Computed values

P in the Cu (fcc) Σ27 (115)[1-10] symmetric tilt grain boundary, segregant areal density 1.0 nm^-2 by RPBE (remark: the same calculation in r2SCAN missed its lab check; may depend on the cell's size) -> strongest-binding-site segregation energy, relative to the most stable site in bulk Cu (negative if bound) -0.23 eV